DFT results

Q: What does ωB97M-V/SMD//B3LYP-D4 give for the third intermediate in the aqueous cleavage of the Ge-N bond of GeF3-NH2 (a cluster model of the oxidised surface of a nitride of Ge) by HCl (3 further explicit waters, etchant at 1 mol/L, its parts already together, associative path; at this point: adduct)?
A: The Ge-N Wiberg bond order (bond to the leaving group) is 0.50, the intrinsic atomic orbital charge on the central Ge is 1.67 e and the intrinsic atomic orbital charge on the leaving N is -0.74 e.